Simulation summary

| Crystal | Space group | Functional | Result |
|---|---|---|---|
| V5GaC2 | Immm | r2SCAN meta-GGA | interband ε2 (0.5 eV) 75; interband ε2 (0.75 eV) 58; interband ε2 (1 eV) 40; interband ε2 (1.25 eV) 33; interband ε2 (1.5 eV) 27; interband ε2 (2 eV) 23 |
| Sr2PtP3 | Fmmm | r2SCAN meta-GGA | interband ε2 (3 eV) 11; interband ε2 (5 eV) 6.3 |
| La4PNS2 | P2/m, #10 | r2SCAN meta-GGA | interband ε2 (0.5 eV) 38; interband ε2 (0.75 eV) 11; interband ε2 (1 eV) 6.3; interband ε2 (1.25 eV) 3.1; interband ε2 (1.5 eV) 1.6; interband ε2 (2 eV) 0.72 |
| Sc6Ru5Rh | Immm, #71 | r2SCAN meta-GGA | interband ε2 (3 eV) 12; interband ε2 (5 eV) 13 |
| MgAuGa3 | P2_1/m, #11 | r2SCAN meta-GGA | interband ε2 (0.5 eV) 93; interband ε2 (0.75 eV) 75; interband ε2 (1 eV) 60; interband ε2 (1.25 eV) 57; interband ε2 (1.5 eV) 56; interband ε2 (2 eV) 38 |
| GaBi | P4/nmm, #129 | r²SCAN+rVV10 | interband ε2 (0.5 eV) 19; interband ε2 (0.75 eV) 26; interband ε2 (1 eV) 33; interband ε2 (1.25 eV) 53; interband ε2 (1.5 eV) 30; interband ε2 (2 eV) 27 |
| Pd2CuZn3Ga3 | P-62m, #189 | r2SCAN meta-GGA | interband ε2 (0.5 eV) 114; interband ε2 (0.75 eV) 62; interband ε2 (1 eV) 35; interband ε2 (1.25 eV) 32; interband ε2 (1.5 eV) 35; interband ε2 (2 eV) 25 |
| La2Pd5Ge2 | P4/mmm, #123 | r2SCAN meta-GGA | interband ε2 (0.5 eV) 50; interband ε2 (0.75 eV) 26; interband ε2 (1 eV) 16; interband ε2 (1.25 eV) 27; interband ε2 (1.5 eV) 27; interband ε2 (2 eV) 20 |
| Sc2PSe | R-3m, #166 | r2SCAN meta-GGA | interband ε2 (0.5 eV) 3.7; interband ε2 (0.75 eV) 1.3; interband ε2 (1 eV) 0.84; interband ε2 (1.25 eV) 8.4; interband ε2 (1.5 eV) 4.4; interband ε2 (2 eV) 5.2 |
| Ba4YBi3O12 | Im-3m, #229 | r2SCAN meta-GGA | interband ε2 (3 eV) 2.0; interband ε2 (5 eV) 2.9 |
| Pd2AgBi | P4/mmm, #123 | r2SCAN meta-GGA | interband ε2 (3 eV) 11; interband ε2 (5 eV) 6.5 |
| EuAcPd4 | F-43m, #216 | r2SCAN meta-GGA | interband ε2 (0.5 eV) 32; interband ε2 (0.75 eV) 23; interband ε2 (1 eV) 25; interband ε2 (1.25 eV) 31; interband ε2 (1.5 eV) 32; interband ε2 (2 eV) 23 |
| Zr2Ni2Sn | P4_2/mnm, #136 | r2SCAN meta-GGA | interband ε2 (3 eV) 18; interband ε2 (5 eV) 10 |
| VP3 | Imm2, #44 | r2SCAN meta-GGA | interband ε2 (3 eV) 27; interband ε2 (5 eV) 18 |
| La8CoNi2Ir | P2/m, #10 | r2SCAN meta-GGA | interband ε2 (3 eV) 13; interband ε2 (5 eV) 5.3 |
| LiPrGe2 | Pnma, #62 | r2SCAN meta-GGA | interband ε2 (3 eV) 18; interband ε2 (5 eV) 10 |
| YCuGa | P63/mmc | r2SCAN meta-GGA | interband ε2 (3 eV) 5.3; interband ε2 (5 eV) 10 |
| ScPdGe | Pnma, #62 | r2SCAN meta-GGA | interband ε2 (3 eV) 10; interband ε2 (5 eV) 8.6 |
| YZn3Si | I4mm | r2SCAN meta-GGA | interband ε2 (3 eV) 18; interband ε2 (5 eV) 9.3 |
| Sr2AgZn7 | P-4m2, #115 | r2SCAN meta-GGA | interband ε2 (3 eV) 4.5; interband ε2 (5 eV) 4.1 |
| Ba2CoPdN | P4/mmm | r2SCAN meta-GGA | interband ε2 (3 eV) 9.9; interband ε2 (5 eV) 3.8 |
| CuAu3ZnGa | P2_1/m, #11 | r2SCAN meta-GGA | interband ε2 (0.5 eV) 98; interband ε2 (0.75 eV) 75; interband ε2 (1 eV) 56; interband ε2 (1.25 eV) 34; interband ε2 (1.5 eV) 25; interband ε2 (2 eV) 16 |
| HfNiGa2 | Cmcm, #63 | r2SCAN meta-GGA | interband ε2 (0.5 eV) 21; interband ε2 (0.75 eV) 22; interband ε2 (1 eV) 23; interband ε2 (1.25 eV) 28; interband ε2 (1.5 eV) 31; interband ε2 (2 eV) 21 |
| Th2Ge | I4/mcm | r2SCAN meta-GGA | interband ε2 (3 eV) 13; interband ε2 (5 eV) 8.2 |
| CoO2 | Pnnm | r²SCAN+U | interband ε2 (0.5 eV) 10; interband ε2 (0.75 eV) 13; interband ε2 (1 eV) 13; interband ε2 (1.25 eV) 13; interband ε2 (1.5 eV) 11; interband ε2 (2 eV) 6.9 |
| AuSbTeO6 | P-31c, #163 | r2SCAN meta-GGA | interband ε2 (0.5 eV) 1.7; interband ε2 (0.75 eV) 2.5; interband ε2 (1 eV) 2.4; interband ε2 (1.25 eV) 2.3; interband ε2 (1.5 eV) 2.0; interband ε2 (2 eV) 1.8 |
| Mg3In4Ga | I4/mmm | r2SCAN meta-GGA | interband ε2 (3 eV) 5.5; interband ε2 (5 eV) 1.2 |
| CaZnBi | C2/m, #12 | r²SCAN+rVV10 | interband ε2 (0.5 eV) 1.6; interband ε2 (0.75 eV) 3.2; interband ε2 (1 eV) 4.2; interband ε2 (1.25 eV) 8.5; interband ε2 (1.5 eV) 13; interband ε2 (2 eV) 18 |
| BaNi2Sn | R-3m, #166 | r2SCAN meta-GGA | interband ε2 (3 eV) 6.4; interband ε2 (5 eV) 4.7 |
| SmRhSn | P-62m, #189 | r2SCAN meta-GGA | interband ε2 (0.5 eV) 38; interband ε2 (0.75 eV) 16; interband ε2 (1 eV) 18; interband ε2 (1.25 eV) 16; interband ε2 (1.5 eV) 21; interband ε2 (2 eV) 20 |
| NbMoCo6 | P-6m2, #187 | r2SCAN meta-GGA | interband ε2 (0.5 eV) 49; interband ε2 (0.75 eV) 39; interband ε2 (1 eV) 42; interband ε2 (1.25 eV) 50; interband ε2 (1.5 eV) 55; interband ε2 (2 eV) 50 |
| Ni5Ga2Sb | I4/mmm, #139 | r2SCAN meta-GGA | interband ε2 (0.5 eV) 78; interband ε2 (0.75 eV) 92; interband ε2 (1 eV) 49; interband ε2 (1.25 eV) 29; interband ε2 (1.5 eV) 24; interband ε2 (2 eV) 14 |